Simulation summary

Task: estimate the r2SCAN result for BaInO$_{3}$ (Pm-3m).
Answer: E$_{f}$ -2.0 eV per atom

Q: What does r2SCAN give for RePtSe$_{2}$Te$_{2}$ (P-3m1) (remark: doubtful: it includes the strain energy of another functional's geometry)?
A: The E$_{f}$ is -0.1 eV per atom.

Task: estimate the PBEsol result for ScTiPbN (P63mc) (remark: doubtful).
Answer: configurational energy relative to the ordered P-3m1 structure containing 0% unlike pairs 12.60 meV/atom

Task: estimate the HSE06 result for WCo$_{2}$Zn (P4/mmm) (-0.8% isotropic strain within the (001) plane).
Answer: DOS near E$_{F}$ (about ±0.2 eV) 0.440 states/eV per atom and average Fermi velocity 6.483 10⁵ m/s

Task: estimate the HSE06 result for CuScAlSe2Te2 (C2) (remark: doubtful: it includes the strain energy of another functional's geometry).
Answer: E$_{f}$ -0.8 eV per atom

Q: What does PET-OMat-S (machine-learned potential) give for Ti$_{2}$Mn$_{4}$Al$_{3}$ (P-3m1)?
A: The G$_{H}$ is 74.87 GPa, the VRH Young's modulus is 191.9 GPa, the second-order elastic constant C$_{11}$ is 256.9 GPa, the second-order elastic constant C$_{12}$ is 100.6 GPa, the second-order elastic constant C$_{13}$ is 74.52 GPa and the second-order elastic constant C$_{33}$ is 304.1 GPa.

Task: estimate the HSE06+D3(BJ) result for C$_{24}$H$_{20}$ClNO$_{2}$Se$_{2}$ (P-1) (remark: doubtful).
Answer: direction-averaged hole mass m$_{h}$ (harmonic mean) 7.370 m₀

Task: estimate the r2SCAN+SOC result for PoSe$_{3}$ (Im-3m) (+2.25% biaxial (001) strain at constant perpendicular cell length).
Answer: DOS near E$_{F}$ (about ±0.2 eV) 0.544 states/eV per atom and average Fermi velocity 10.82 10⁵ m/s

Q: What does PET-OMat-S (machine-learned potential) give for ordered LiBr$_{0.5}$I$_{0.5}$ (P4/mmm) (remark: without LO-TO splitting)?
A: The highest-frequency Γ mode without LO–TO splitting is 242 1/cm.

Task: estimate the GFN1-xTB (tight binding) result for GeSi5 (P-3m1).
Answer: atomic volume 22 Å^3/atom

Task: estimate the HSEsol result for mercurous iodide (HgI) (I4/mmm).
Answer: theoretical smallest direct gap 2.695 eV

Task: estimate the LDA result for Ba$_{2}$Li$_{6}$In (P-3m1) (-1.5% [0001] uniaxial strain).
Answer: atomic volume 26 Å^3/atom